Computed values

According to r²SCAN, NaLaGa4S8 [Fddd] has a ∂E_g/∂p of 9.2 meV/GPa, a computed slope of E_g versus the natural logarithm of volume of -0.36 eV, a computed direct band gap deformation potential ∂E_g,dir/∂ln V of -0.36 eV and a hydrostatic bulk modulus of 39.1 GPa.
At the r²SCAN+rVV10 level, Sr5As3H [P63/mcm] shows a H quadrupolar coupling constant C_Q (absolute value) of 0.0032 MHz and a highest pure quadrupole resonance frequency of hydrogen of 0.0024 MHz.
According to r²SCAN+U, KTlPuBr6 [P-31c] has a volume of 40.0 Å3/atom.
According to r²SCAN+rVV10, KLiSb2Cl8 [P-1] has a mean Bader charge on potassium atoms of 0.87 e, a mean Bader charge on lithium atoms of 0.92 e, a mean Bader charge on antimony atoms of 1.70 e and a mean Bader charge on chlorine atoms of -0.65 e.
According to HSE, CmSeBr [P21/c] has a computed direct gap E_g^dir of 3.14 eV and a computed E_g^SOC of 2.86 eV.
At the HSE level, CaSnSb2 [I4/mcm] shows a computed E_g of 0.00 eV.
According to r²SCAN, Na3PtRh3O8 [R-3m] has an electric field gradient V_zz at Na of -0.48 ×10²¹ V/m², an asymmetry parameter of the electric field gradient at Na of 1, a Na quadrupolar coupling constant C_Q (absolute value) of 1.21 MHz, a highest pure quadrupole resonance frequency of sodium of 0.699 MHz, an electric field gradient V_zz at Rh of -1.26 ×10²¹ V/m² and an asymmetry parameter of the electric field gradient at Rh of 0.65.
According to r²SCAN, Mg8AuZn2 [Immm] has a spectral width of the indefinite-permittivity range of 0.00 eV and an interband ε_2 averaged over 800–2500 nm of 38.
At the r²SCAN+U+rVV10 level, NaCrGe2Cl8 [P-1] shows a CBM effective mass of 5.40 m0.
At the r²SCAN+rVV10 level, Rb3TaPoSe3 [R3m] shows a Ta quadrupolar coupling constant C_Q (absolute value) of 584 MHz, a highest pure quadrupole resonance frequency of tantalum of 125 MHz, an electric field gradient V_zz at Po of 28.5 ×10²¹ V/m², an asymmetry parameter of the electric field gradient at Po of 0.00, an electric field gradient V_zz at Se of 3.75 ×10²¹ V/m² and an asymmetry parameter of the electric field gradient at Se of 0.11.
According to r²SCAN, Pt5GaAl2 [Pbam] has an electric field gradient V_zz at Ga of 5.80 ×10²¹ V/m², an asymmetry parameter of the electric field gradient at Ga of 0.87, a Ga quadrupolar coupling constant C_Q (absolute value) of 24.0 MHz, a highest pure quadrupole resonance frequency of gallium of 13.4 MHz, an electric field gradient V_zz at Al of 1.41 ×10²¹ V/m² and an asymmetry parameter of the electric field gradient at Al of 0.41.
According to r²SCAN, Fe2Ni [Cmcm] has an interband ε_2 at 3 eV of 14 and an interband ε_2 at 5 eV of 5.2.
At the r²SCAN level, FrMgAlF6 [Imma] shows a CBM effective mass of 0.45 m0.
At the r²SCAN+rVV10 level, Sr5YSe6 [C2/m] shows a C11 of 95.0 GPa, a C12 of 25.6 GPa, a C13 of 36.0 GPa, a C22 of 96.0 GPa, a C23 of 36.2 GPa and a C33 of 84.7 GPa.
At the r²SCAN+rVV10 shifted to the HSE06 gap level, CsAg2TaS4 [Ama2] shows a direct absorption edge (α = 1 μm⁻¹) of 3.30 eV, a computed excess of the optical onset over the energy gap of 0.16 eV, a direct absorption edge (α = 10 μm⁻¹) of 3.50 eV, a 589 nm absorption coefficient due to k-conserving transitions of 0.00 per μm and an ideal PCE at 0.5 μm absorber thickness (direct transitions only) of 2.2 %.
At the r²SCAN+rVV10 level, Y5Sb4Te [I4/mmm] shows a Te 5s orbital occupancy per atom of 1.6, an occupied Te 5s band center relative to the Fermi level of -12.71 eV, a Te 5p orbital occupancy per atom of 4.5 and an occupied Te 5p band center relative to the Fermi level of -4.40 eV.
At the r²SCAN level, Li2AgPtCl8 [P-1] shows a highest spin moment in any atom-centred sphere of 0.27 Bohr magnetons.
According to HSE, HgVBr3 [P-1] has a computed direct gap E_g^dir of 0.34 eV.
At the r²SCAN+rVV10 level, NaLi3Pa2Te6 [C2/m] shows an electron effective mass m_e* along the c direction of 1.4 m0, an effective mass of electrons along the crystallographic b axis of 11 m0 and an electron effective mass perpendicular to the bc plane of 27 m0.
At the r²SCAN level, Zr2Cr3Fe [Amm2] shows a C11 of 143 GPa, a C12 of 68.2 GPa, a C13 of 38.8 GPa, a C22 of 154 GPa, a C23 of 40.5 GPa and a C33 of 175 GPa.
According to r²SCAN, BaScPd2Ga2 [P-3m1] (remark: metallic, and in good metals electrons carry most of the heat) has an electronic contribution to the thermal conductivity at 300 K (Wiedemann–Franz law) of 15 W m⁻¹ K⁻¹, a K/μ of 4.66, a longitudinal acoustic velocity of 3.63 km/s, a transverse sound velocity of 1.48 km/s, an average elastic wave velocity v_m of 1.68 km/s, a T_D of 178 K and a minimum lattice thermal conductivity of 0.47 W m⁻¹ K⁻¹.
According to HSE, La5BiTe4 [I4/mmm] has a computed E_g of 0.00 eV.
At the r²SCAN+rVV10 level, PaOSCl [R3m] shows a m*_DOS (electrons) of 16 m0, an effective density of states for electrons at T = 300 K of 1.6e+21 cm^-3, a ΔE to next CB of 0.07 eV, a hole effective mass m_p* of 3.1 m0, a valence band DOS mass of 6.6 m0 and a valence-band effective DOS at 300 K of 4.3e+20 cm^-3.
At the r²SCAN level, TiNi2Zn [Fm-3m] shows a formation energy per atom of -0.41 eV/atom.